First-principles data

| Compound | Space group | Case | lab value | Theory | Remark | Result |
|---|---|---|---|---|---|---|
| Ba1 O8 P2 Si1 | C2/m | -3% strain along the [010] axis, no transverse cell relaxation | - | PET-OMAD-S+D3(BJ) (machine-learned potential) | - | energy relative to the unstrained cell 10.78 meV/atom; uniaxial stress, positive in tension -9.701 GPa |
| L12 MnNi$_3$ | - | (001)-plane biaxial strain: +1.6%, cell clamped out of plane | unstrained MnNi3 (Pm-3m): ordered moment = 3.2 μB (for Mn, ordered alloy) | rSCAN | - | density of states within about 0.2 eV of the Fermi level 0.518 states/eV per atom; mean Fermi velocity 4.510 10⁵ m/s; spin polarisation near the Fermi level -33.06 %; largest spin moment on one atom 3.661 μB |
| C1 Si3 | P3m1 | under 3 GPa | - | r²SCAN | - | calculated band gap 0.00 eV |
| Br3 Te1 | Cm | under 0.5 GPa | - | PET-OMat-S+D3(BJ) (machine-learned potential) | - | lowest optical phonon at the zone centre (negative if imaginary) 30.71 cm⁻¹ |
| Fe1 Na1 O6 Pb2 | R3 | - | - | r²SCAN | - | density 7.538 g/cm³; mean distance to the nearest neighbour 1.988 Å; lattice constant a 5.454 Å; lattice constant c 15.12 Å; mean distance from the Na site to its 3 nearest neighbours 2.256 Å |
| Ba4 Bi1 Br1 Te2 | I4/mmm | in the Sr$_4$BiTe$_2$Br lattice | - | HSEsol | - | calculated band gap 0.38 eV |
| O2 Po1 | Fm$\bar{3}$m | +1% isotropic strain within the (001) plane | - | HSE06 | without LO-TO splitting | top optical phonon 480 cm-1 |
| Ga1 Pd1 Sn1 | F$\bar{4}$3m | - | - | HSE03 | without LO-TO splitting | top optical phonon 161 cm-1 |